## W-site S in free-standing 2H-WS2 single layer
rev-vdW-DF2 results
remark: an unsure charge correction; such values missed their lab check
(-/2-) defect level above the top of the valence band: 2.49 eV
(-/2-) defect level below the bottom of the conduction band: -0.63 eV
position of the -1/-2 defect transition level relative to E_vac: -3.44 eV

## InGaZnO4 in P2/m, Li on Zn's site next to a vacancy of O, with its cations ordered, in its lowest form at each charge
DFT-r2SCAN results
remark: one charge would lose its carrier to a band; not checked against measurements
(+/-) defect level above the top of the valence band: 1.88 eV
pressure coefficient of ε(+1/-1) − EV: -9 meV/GPa
linear pressure coefficient of E_CBM − ε(+1/-1): 29 meV/GPa

## monoclinic ZrO2 in P21/c, Ru_Zr
r²SCAN with HSE06 band edges results
remark: not converged with the cell's size; a charge may not be stable; less sure for a partly filled d or f shell; the carriers may be the host's own; the host's gap may be too narrow
(4+/3+) defect level above the top of the valence band: 0.07 eV
(4+/3+) defect level below the bottom of the conduction band: 5.13 eV

## substrate-free 1L-BiOCl with one adsorbed O atom
r²SCAN+rVV10 results
remark: the same atoms are lower as another defect; a charge between them is left out, and may be lower; such values missed their lab check
(2+/0) defect level above the top of the valence band: 0.60 eV
(2+/0) defect level below the bottom of the conduction band: 2.60 eV
position of the +2/0 defect transition level relative to E_vac: -7.11 eV

## S on Se's site in free-standing monolayer 1T-SnSe2
rev-vdW-DF2 results
remark: such values missed their lab check
(2+/0) defect level above the top of the valence band: -0.46 eV
(2+/0) defect level below the bottom of the conduction band: 1.18 eV
position of the +2/0 defect transition level relative to E_vac: -6.64 eV

## isolated O adatom on an unsupported hBN monolayer
DFT-HSE06 results
remark: such values missed their lab check
(+/0) defect level above the top of the valence band: -1.43 eV
position of the +1/0 defect transition level relative to E_vac: -7.99 eV
(0/-) defect level above the top of the valence band: 3.22 eV
position of the 0/-1 defect transition level relative to E_vac: -3.35 eV
(-/2-) defect level above the top of the valence band: 6.33 eV
position of the -1/-2 defect transition level relative to E_vac: -0.23 eV

## rhombohedral GeTe, Ni_i
DD-RSH-CAM results
remark: a lower state may be missing; spin-orbit coupling matters here, and is left out; less sure for a partly filled d or f shell; a charge may not be stable; this method missed its lab check
(2+/+) defect level above the top of the valence band: 0.18 eV
(2+/+) defect level below the bottom of the conduction band: 0.36 eV

## Ag on W's site in free-standing monolayer 2H-WSe2
dielectric-dependent range-separated hybrid r²SCAN results
remark: such values missed their lab check
(+/0) defect level above the top of the valence band: 0.54 eV
(+/0) defect level below the bottom of the conduction band: 2.03 eV
position of the +1/0 defect transition level relative to E_vac: -5.22 eV
(0/-) defect level above the top of the valence band: 1.48 eV
(0/-) defect level below the bottom of the conduction band: 1.10 eV
position of the 0/-1 defect transition level relative to E_vac: -4.29 eV

## tetragonal BaTiO3, Cr_i
DFT-HSE06 results
remark: the perfect host is probably unstable at 0 K; a lower state may be missing; less sure for a partly filled d or f shell; the host's gap is unsure; this method missed its lab check
(3+/2+) defect level above the top of the valence band: 1.51 eV
(3+/2+) defect level below the bottom of the conduction band: 1.86 eV

## Te-site Cl in free-standing 2H-WTe2 single layer
DFT-HSE06 results
remark: depends on the cell's size; such values missed their lab check
(+/0) defect level above the top of the valence band: 1.00 eV
(+/0) defect level below the bottom of the conduction band: 0.53 eV
position of the +1/0 defect transition level relative to E_vac: -4.00 eV
(0/-) defect level above the top of the valence band: 1.32 eV
(0/-) defect level below the bottom of the conduction band: 0.20 eV
position of the 0/-1 defect transition level relative to E_vac: -3.67 eV

## orthorhombic GeSe, B_Ge
r²SCAN+rVV10 with HSE06 band edges results
remark: this method missed its lab check
(+/-) defect level above the top of the valence band: 0.93 eV
(+/-) defect level below the bottom of the conduction band: 0.43 eV

## rutile SnO2 in P42/mnm, Sc_Sn
r²SCAN with HSE06 band edges + a polaron self-interaction correction results
remark: less sure for a partly filled d or f shell; the host's gap may be too narrow; this method missed its lab check
(0/-) defect level above the top of the valence band: 0.86 eV
(0/-) defect level below the bottom of the conduction band: 1.99 eV